Computed values

At the r2SCAN+rVV10 level, a 3-atom indium cluster adsorbed on the α-cristobalite SiO2(101) surface bearing 2.4 trimethylsiloxy and 2.4 OH groups per nm² (lowest-energy structure found, unreacted with the surface) (remark: this method missed its lab check; may include a change of the surface itself; an atom lies within the surface) shows a per-atom atomisation energy of the adsorbed cluster into gas-phase atoms, leaving the clean slab of 1.26 eV.

At the DFT (r2SCAN) level, Na on Cd's site at the Cd core of the Frank partial of interstitial type in cadmium telluride (F-43m, #216) (b = 1/3⟨111⟩, ξ = ⟨110⟩, SF plane (111), best core geometry from the search, supercell length 18.5 Å per defect along the line) (remark: this method missed its lab check in Si; the core shifts or is rebuilt, so it depends on the defects' spacing; includes the potential of a charged line, which depends on the cell) shows an Eb to the dislocation, attraction positive, EF − E_VBM = 65% of Eg, q = +1 at the core and -1 in the bulk of 1.19 eV and a segregation energy to the dislocation for charge state -1, sign chosen so that positive means attraction of 0.77 eV.

According to DFT (r2SCAN), a Zn atom (bonded to 5 O; 3.14 Å from the defect) at an O vacancy (charge 0; the missing O was bonded to 1 In, 2 Ga and 1 Zn; nearest metals Ga at 1.5 Å, Zn at 1.8 Å, In at 2.3 Å, Ga at 2.8 Å and Zn at 3.1 Å) in amorphous In-Ga-Zn oxide (In:Ga:Zn = 1:4:1) (remark: not checked against measurements; a learned potential made the glass; with the core hole its sign may differ) has an initial-state chemical shift of the Zn 1s binding energy from its mean in the defect-free film of 0.20 eV and a Zn 1s BE shift (initial state only, same atom, defective minus pristine) of 0.11 eV.

According to DFT (PBEsol), monoclinic (P21/c) Hf0.5Zr0.5O2 with Lu on 6.25% of the cation sites and compensating vacancies on 1.56% of the O sites (clamped to the polar phase's (001) plane at -2% biaxial strain, in its own lowest orientation, one quasi-random Hf15Zr15Lu2O63 cell) (remark: not checked against measurements) has an energy relative to the polar o-phase (Pca2_1) film of -37.3 meV per formula unit.